Q: What does HSE06-D3(BJ)//r2SCAN+rVV10 give for the reaction O-H* + Hf(NMe2)4 → O-Hf(NMe2)3* + HNMe2 (Hf(NMe2)4 = tetrakis(dimethylamido)hafnium) at a full inhibitor layer of butylphosphonic acid (bound by BuPO3H2 + OH* → PC4H10O3* + H2O; 3.4 per nm²), less one molecule per cell, on a-SiO$_{2}$ slab with 4.1 surface OH per nm² (1.45 nm² of surface per supercell) (remark: not checked against measurements; one patch of a glass that a learned potential made; the slab has a lower form)?
A: The reaction energy with the products still adsorbed, referenced to the separated reactants is -1.04 eV.

Task: estimate the PBE0-D3(BJ)//ωB97X-D3(BJ) result for cleavage of the Te(SH)–Cl bond in gas-phase TeCl(SH) (remark: not checked against measurements).
Answer: D_0 2.61 eV

Task: estimate the ωB97M-V//PBE0-D3(BJ) result for gaseous MoO2.
Answer: energy of the broken-symmetry singlet relative to the triplet 22.9 kJ/mol

Q: What does r2SCAN+rVV10 give for a freestanding HfO$_{2}$ membrane with (011) faces and 6 cation layers, derived from the polar oIII polymorph (Pca2_1) (polar along c, F⁻ addition (positive face) paired with O-to-F exchange (negative face), 1 of each per cell, in-plane area 37 Å²) (remark: not checked against measurements; the k-mesh can miss a band edge)?
A: The IP of the P+ surface is 8.21 eV, the ionization energy of the negative polar surface is 6.25 eV, the E$_{ea}$ (positively polarised face) is 3.89 eV, the electron affinity E$_{vac}$ − E$_{C}$ on the side with negative bound polarization charge is 1.93 eV and the computed VBM–CBM gap (counting any surface states) is 4.32 eV.

Q: What does r2SCAN+rVV10 give for monoclinic P21/c Hf$_{0.5}$Zr$_{0.5}$O$_{2}$ co-doped with Y (12.5%) and W (6.25%) on the cation sublattice (relaxed lattice parameters and positions (zero stress), one Hf$_{13}$Zr$_{13}$Y$_{4}$W$_{2}$O$_{64}$ SQS, no configurational averaging) (remark: not checked against measurements)?
A: The mean optical dielectric constant is 4.79.

Q: What does harmonic transition-state theory on RPBE//rev-vdW-DF2 give for the reaction Mo((CH3)3CN)2(N(CH3)2)2* → Mo(CH3C(CH2)(CH3)N)((CH3)3CN)(N(CH3)2)2* + H* on Mo(110) precovered with 4.6 O per nm² (slab area 1.75 × 10⁻¹⁴ cm² per cell) (remark: may be too fast, as any rise to the separated fragments isn't counted; the reactant is unbound in this method, so this means little)?
A: The log10(k$_{f}$/s⁻¹) at 200 °C is -0.6, the log10(k$_{f}$/s⁻¹) at 300 °C is 1.7 and the log10(k$_{f}$/s⁻¹) at 400 °C is 3.3.

Q: What does RPBE ΔSCF on r2SCAN+rVV10 geometries give for a Si atom (in C6H14NSi; bonded to N, and to O and 2 Ru of the surface) of reacted SiH3(NiPr2) (split into C6H14NSi (on O and Ru) and 3 × H (on Ru)) on Ru(0001) with a quarter monolayer of atomic oxygen adsorbed at hcp hollows in a (2×2) arrangement (coverage 0.99 × 10¹⁴ cm⁻²) (remark: not checked against measurements; other products may be lower)?
A: The Si 2p3/2 XPS chemical shift vs. Si bonded to 3 H and N in the free SiH$_{3}$(NiPr$_{2}$) molecule, corrected by adding the work function of the surface without the adsorbate is -1.33 eV.

Q: What does ωB97X-D3(BJ) give for gaseous Hf(OMe)4(CO)⁺ (doublet, cation of: carbonyltetramethoxohafnium)?
A: The center-to-ligand d$_{min}$(Hf–O) is 1.912 Å, the longest Hf(center)–O(ligand) distance is 2.240 Å, the r(Hf-C) (center to ligand) is 2.504 Å, the smallest C–Hf–O valence angle is 87 degrees, the widest C–Hf–O angle is 178 degrees and the smallest angle between two Hf–O bonds at the same Hf atom is 91 degrees.

Q: What does r2SCAN-D4//ωB97X-D3(BJ) give for the gas-phase dissociative ionization e⁻ + MoO2Cl2(py) → MoO2Cl(py) + Cl⁺ + 2 e⁻ (py: pyridine) (remark: not checked against measurements)?
A: The thermodynamic threshold (T = 0 K) is 16.48 eV.

Task: estimate the RPBE at r2SCAN's lattice result for the O–Te complex (O$_{i}$–Te$_{Si}$) in diamond cubic Si (charge +2, C1 but nearly Cs symmetry, local vibrational mode: the 2nd highest of 2, mostly of atoms other than the defect's O).
Answer: harmonic vibrational frequency (64-site supercell, single k-point) 621 cm-1

Q: What does r2SCAN+rVV10 give for the etch step (*Si)SiF3 + HF(g) → *SiH + SiF4(g) (HF breaking the last Si-Si back bond; once the site has reacted with 2 HF) on Si$_{0.5}$Ge$_{0.5}$(100)-(2×1):H (one H per dimer atom) (Si site with initial bond lengths Si–F 1.58, 1.59, 1.59 Å and Si–Si 2.33 Å, 2.33 Å bond cleaved, 1.22 nm² cell) (remark: one random arrangement of the alloy)?
A: The zero-point energy term ΔZPE in the reaction barrier from the adsorbed state is -0.13 eV, the zero-point correction to the barrier measured from the separated reactants is -0.06 eV and the vibrational zero-point correction to ΔE$_{ads}$ of the unreacted molecule is 0.06 eV.

Task: estimate the r2SCAN+rVV10//rev-vdW-DF2 result for CCHCHC* dissociation into CHCHC* and C* on Rh(111) (remark: not checked against measurements; the slab's lower magnetic state isn't used).
Answer: ΔE$_{rxn}$ (species adsorbed separately) 0.39 eV

Task: estimate the r2SCAN+rVV10//rev-vdW-DF2 result for *SiBr$_{3}$ → *SiBr$_{2}$ + *Br on t-MoSi$_{2}$(112) (tetragonal phase, Si-terminated) (remark: not checked against measurements).
Answer: ΔE$_{rxn}$ (species adsorbed separately) -0.46 eV

Q: What does r2SCAN+rVV10 give for Ir_5 on clean NiAl(110) (most stable 3D or vertical isomer)?
A: The shortest Ir-Ir internuclear distance in the cluster is 2.51 Å, the shortest bond length to surface Al is 2.37 Å, the cluster net spin magnetic moment from Hirshfeld analysis is 2.3 μ_B and the E$_{adh}$, frozen free-cluster reference (positive = bound) is 13.11 eV.

Task: estimate the r2SCAN+rVV10 result for the reaction Si-CH3 + HF → Si-F + CH4 of one molecule with one Si-CH3 bond in hydrogenated amorphous SiCN with 39 atomic percent hydrogen (simulated as Si$_{36}$N$_{22}$C$_{28}$H$_{54}$) (lowest-lying among such bonds considered) (remark: this method missed its lab check on reaction energies; the glass is a bond-switching model).
Answer: ΔE$_{rxn}$ (vs. free molecule + empty glass, by-product removed to the gas phase, negative = favourable) -2.21 eV

Q: What does DFT (r2SCAN) give for a doubly H-occupied O vacancy in amorphous indium gallium zinc oxide (In:Ga:Zn = 4:1:1) (remark: a learned potential made the glass; not checked against measurements; in r2SCAN it would probably ionise first at some sites)?
A: The standard deviation among sites of the lowest barrier to a single H jump between cations, q = 0 is 0.29 eV.

Task: estimate the DFT (PBEsol) result for the (31$\bar{4}$3) twin boundary in A3 Os (remark: not checked against measurements).
Answer: W$_{sep}$ 5.77 J m-2

Task: estimate the ωB97M-V//ωB97X-D3(BJ) result for gaseous IrI3⁻ (anion of: iridium triiodide) (remark: a ground state's spin is unsure).
Answer: ground state multiplicity M 2

Q: What does r2SCAN+rVV10//rev-vdW-DF2 give for the (210) surface of CoSi2 (space group Fm-3m) (outer planes as cut: Co/Si2/Co/Si2 at depths of 0.0/0.6/1.2/1.8 Å) (remark: not checked against measurements)?
A: The surface energy per unit area (at mid-range chemical potentials) is 2.83 J m-2.

Q: What does PBEsol + Landauer transport give for the (0 1 $\bar{1}$)/(1 5 $\bar{6}$) asymmetric tilt boundary of fcc copper with a 8.9° rotation around the common [111] axis (remark: the same calculation in r2SCAN missed its lab check; a lower structure may exist; may depend on the cell's size; may not be converged)?
A: The resistance–area product (RA) is 0.0539 fΩ m², the average probability that an electron coming from the (0 1 $\bar{1}$) grain is reflected is 6.15 %, the average probability that an electron coming from the (1 5 $\bar{6}$) grain is reflected is 5.73 % and the conductance per area from the Landauer formula is 1.102 ×10¹⁵ S/m².

Task: estimate the RPBE//r2SCAN+rVV10 result for the removal of one surface atom as H2O(g) on wurtzite-structure ZnO (10$\bar{1}$0) facet taken from the bare state to a surface loading of 8.9 H atoms per nm² (periodic surface cell, 1.34 nm² in area) (remark: not checked against measurements; an upper bound).
Answer: energy cost of removal at the easiest site found, with any ligands abstracted from the surface 0.84 eV

Task: estimate the LAK + Boltzmann transport with a constant mean free path result for HfAu (space group P4/nmm) (geometry optimized at the r²SCAN level) (remark: the same calculation in r2SCAN missed its lab check).
Answer: effective carrier density derived from the magnitude of the averaged Hall coefficient at 295 K 5.06 ×10²² cm⁻³ and Hall mobility per nanometre of carrier mean free path (T = 295 K) 0.840 cm² V⁻¹ s⁻¹

Task: estimate the HSE06 ΔSCF on r2SCAN geometries result for a Ga atom (neighbours O at 1.78, 1.89 and 1.90 Å; H at 1.58 Å; nearest metal Zn at 3.07 Å; 1.58 Å from the defect) at an O vacancy holding one H (charge -1; as H on metal; the missing O was bonded to 1 In, 2 Ga and 1 Zn; nearest metals Ga at 1.8 Å, In at 2.5 Å, Ga at 2.5 Å, Zn at 2.7 Å and Zn at 2.9 Å) in low-density a-InGaZnO$_{4}$ model with ρ = 5.53 g·cm⁻³ (remark: not checked against measurements; a learned potential made the glass; it may ionize in a larger cell; metals trap two of the electrons, and in HSE06 such forms are almost never as stable as charge +1; includes a lasting rearrangement of the glass; without the cell's charged background, about 0.2 eV higher per unit of positive charge).
Answer: gallium 2p core-level binding energy minus its mean value in the film without defects -0.37 eV

Q: What does RPBE give for C at the Σ5 (001) twist grain boundary in fcc Ir (one solute atom per 0.74 nm²) (remark: the same calculation in r2SCAN missed its lab check)?
A: The lowest segregation energy, referenced to an interstitial site in bulk Ir (negative values favour segregation) is -0.96 eV.